Calculated properties

Task: estimate the GGA-PBEsol result for In2AlNP2 in P3m1.
Answer: shear modulus (Hill average) 35.95 GPa, Young's modulus (Hill average) 94.61 GPa, elastic constant C11 137.4 GPa, elastic constant C12 58.65 GPa, elastic constant C13 52.37 GPa and elastic constant C33 172.5 GPa

Task: estimate the r²SCAN+rVV10 result for AsPO2F6 in P-1.
Answer: volume 12.5 Å³/atom

Task: estimate the r²SCAN+D3(BJ)-ATM result for BaMgBO3F in P-6.
Answer: static dielectric constant 8.2

Q: What does GGA-PBEsol give for Rb2SiCl6 in Fm-3m?
A: The static dielectric constant is 6.1.

Q: What does HSE give for Zn2GaPN4 in I-4 ((001)-plane biaxial strain: +2%)?
A: The theoretical band gap is 3.70 eV.

Q: What does DFT-LDA give for wurtzite SiGe in P63mc (remark: doubtful: it includes the strain energy of another functional's geometry)?
A: The energy relative to the zinc blende structure is 11.61 meV/atom.

Task: estimate the HSE12s+SOC result for Ta2Nb2CN in P3m1 ((11-20)-plane biaxial strain: -2%).
Answer: volume 13.2 Å³/atom

Q: What does r²SCAN give for MgVPd2 in P4/mmm?
A: The density of states within about 0.2 eV of the Fermi level is 0.711 states/eV per atom, the Drude plasma energy (mean over directions) is 4.813 eV, the Drude plasma energy (in the basal plane) is 4.849 eV, the Drude plasma energy (along c) is 4.740 eV, the resistivity times mean free path, ρλ (mean over directions) is 10.38 10⁻¹⁶ Ω m² and the resistivity times mean free path, ρλ (in the basal plane) is 9.626 10⁻¹⁶ Ω m².

Q: What does SCAN0 give for MgSn2S2Se in Immm?
A: The theoretical band gap is 1.18 eV.

In the lab, unstrained ZnS (zincblende, F-43m) shows a band gap of 3.68 eV (300 K).
Task: estimate the ωB97X result for zinc-blende ZnS in F-43m (+0.5% biaxial strain in the (111) plane).
Answer: theoretical band gap 7.96 eV

Task: estimate the r²SCAN result for RbCsPtF6 in P312.
Answer: formation energy -2.29 eV/atom

Q: What does HSE give for YCuMnGe2 in I-4m2?
A: The elastic constant C13 is 59.62 GPa, the elastic constant C33 is 154.5 GPa, the elastic constant C44 is 53.97 GPa, the largest spin moment on one atom is 4.072 μB, the Poisson's ratio (Hill average) is 0.255 and the longitudinal speed of sound in a polycrystal is 4.915 km/s.

Task: estimate the LAK result for YSc2InN4 in Pmmm.
Answer: theoretical smallest direct gap 1.334 eV

Q: What does GGA-PBEsol give for Ca2Pt5AuAl4 in Cmmm (-0.75% uniaxial strain along [001]) (remark: without LO-TO splitting)?
A: The highest zone-center phonon is 434 cm-1.

Task: estimate the PET-OMat-S (machine-learned potential) result for BaLuCu2Ge2 in P-3m1.
Answer: formation energy -0.54 eV/atom

Task: estimate the SevenNet-l3i5 (machine-learned potential) result for Pb4GeS4Se in R3m (on the lattice of Pb4SnS4Se) (remark: without LO-TO splitting).
Answer: highest zone-center phonon 227 cm-1